Task: estimate the GGA-PBEsol result for a (110) slab of MoNi2Zn [P4/mmm] (7.4 Å thin film).
Answer: E_vac − EF 4.57 eV

Q: What does HSE give for NbPt6Ni2 [C2/m]?
A: The calculated E_gap is 0.00 eV.

Task: estimate the rVV10 result for a neutral S vacancy in HfTaSSe3 [P3m1] (24-atom simulation cell, with respect to the elemental phases).
Answer: defect formation energy 2.91 eV

Q: What does GGA-PBEsol give for a (100) slab of Mg5Ga4Al4 [I4/m] (7.7 Å thin film)?
A: The E_vac − EF is 3.82 eV.